Within LDA on r²SCAN+rVV10 geometries, a polar o-phase (Pca21) HfO₂ (111) film with 2 layers of metal ions and vacuum on both sides (c as the polar axis, unpassivated) (remark: not checked against measurements) is found to have a bulk energy of the parent phase with respect to monoclinic P21/c bulk of 48.6 meV per cation and a vacuum level difference between the polar faces (positive minus negative) of -0.76 eV.